Within r2SCAN+rVV10, Br adsorbed on clean Mo(100), coverage 15.2 nm⁻² (in-plane supercell area: 0.79 nm2) (remark: a rebuilt layer, which a real surface needn't reach; r2SCAN+rVV10's magnetism here may be an artefact) is found to have a mean net atomic charge (Bader) before modification, surface Mo that gains 3 added Br neighbours of -0.10 e, a post-modification mean Bader charge of surface Mo bound to 3 added Br of 0.41 e, a mean Mo–Mo back-bond length before modification, for back bonds that stay intact, surface Mo bonded to 3 of the added Br of 2.692 Å and a d$_{bb}$(Mo–Mo), mean over intact back bonds, after modification, surface Mo bonded to 3 added Br of 2.815 Å.